[LDA] BSbO₄ [I4̄]: bulk modulus = 40 GPa